Calculated properties

| Formula | Space group | System | Method | Remark | Total spin magnetic moment of the cell [μ_B] | Highest spin moment of any atom [μ_B] |
|---|---|---|---|---|---|---|
| ReAg₂Cl₆ | R3̄ | neutral Vac(Re) center, 36-atom cell | DFT (PBEsol) | not the ground state | 5 | 1.539 |
| ordered Si₀.₅Ge₂.₅N₄ | Pm | Al(Ge) center (site 5 of 5), 1 in 10 | DFT (PBE) | doubtful | 0.000 | 0.000 |
| Tl₃ClBr₂ | P6̄m2 | Pb(Tl) center (next to 6 Br), under -2.4% of biaxial strain in the (0001) plane (on the ordered crystal's own axes), 1 in 12 | AM05 | doubtful | 0.332 | 0.135 |
| lithium cuprate | C2/m | Fe(Cu) center, 1 in 5 | DFT (PBEsol) | - | 2.66 | 2.440 |
| InGa4AlN6 | Cm | neutral N interstitial, 36-atom cell | DFT (r2SCAN) | - | 1 | 0.255 |
| γ-lithium boron nitride | - | neutral Vac(Li) center (8-fold site), 24-atom cell | PBE0 | doubtful | 0.500 | 0.114 |
| ordered Na₀.₅Li₀.₅TaO₂ | P3̄m1 | neutral Na(Ta) center, under -0.8% of biaxial strain in the (0001) plane, 32-atom cell | DFT (r2SCAN) | - | 2.021 | 0.391 |
| SbNbO₄ | Pna2₁ | Sn(Sb) center, 25% Sn | DFT-LDA | doubtful: the moment doesn't fit the electron count, so bands are partly filled on this k-mesh | 0.883 | 0.333 |
| Na3ClI2 | P-3m1 | neutral Na vacancy (next to 3 Cl and 3 I), 24-atom cell | DFT (PBE) | doubtful: the moment doesn't fit the electron count, so bands are partly filled on this k-mesh | 0.554 | 0.103 |
| GeBiSbTe₄ | - | Sn(Sb) center in a sheet, 1 in 4 | DFT (PBE) | doubtful | 0.333 | 0.027 |
| cubic tungsten trioxide | - | neutral Hᵢ center, 32-atom cell | DFT-LDA | doubtful: the moment doesn't fit the electron count, so bands are partly filled on this k-mesh | 0.891 | 0.313 |
| zinc silicon nitride | P3m1 | neutral Zn(Si) center, 36-atom cell | DFT (PBE) | doubtful | 0.206 | 0.058 |
| RbVCl₃ | P6₃/mmc | S(Cl) center, 5.56% S | DFT (r2SCAN) | - | 17 | 2.618 |
| Li4GeO4 | Cmcm | neutral Ge vacancy, 36-atom cell | DFT (PBE) | - | 4 | 0.535 |
| ordered Ge₁.₅Si₁.₅N₄ | Imm2 | neutral Vac(N) center (site 3 of 4), 28-atom cell | DFT (r2SCAN) | doubtful | 0.335 | 0.060 |
| ordered LiZnAs₀.₇₅P₀.₂₅ | P4̄3m | neutral Li(Zn) center, 24-atom cell | DFT-LDA | doubtful | 0.001 | 0.000 |
| Na₄HgP₂ | R3̄m | C(P) center, 1 in 8 | AM05 | - | 1 | 0.597 |
| ordered SnS₁.₅Te₀.₅ | Ima2 | Sb(Sn) center (next to 4 S and 2 Te), 1 in 8 | hybrid DFT (HSE06) | doubtful | 0.002 | 0.001 |
| Mg2C2O3Se3 | C2 | F substituting for O (3-fold site), 1 in 9 | DFT (PBE) | - | 1 | 0.400 |
| Mg₂Cd₄Se₃Te₃ | P3m1 | Sb(Cd) center (site 2 of 4), 1 in 12 | DFT (PBEsol) | doubtful: the moment doesn't fit the electron count, so bands are partly filled on this k-mesh | 0.778 | 0.186 |
| Al3P2As | C222 | Ti substituting for Al (next to 1 As and 3 P), 1 in 12 | DFT (PBEsol) | - | 1 | 0.712 |
| Sr₂ZrSnO₆ | I4/m | neutral Vac(Sr) center, 30-atom cell | RPBE | - | 2 | 0.182 |
| ordered KTa₀.₅Nb₀.₅O₃ | P4/mmm | neutral Oᵢ center, 30-atom cell | DFT-LDA | - | 2 | 1.226 |
| SrSi₆N₈ | Imm2 | C(N) center (site 3 of 3), 1 in 16 | DFT (PBEsol) | - | 0.983 | 0.261 |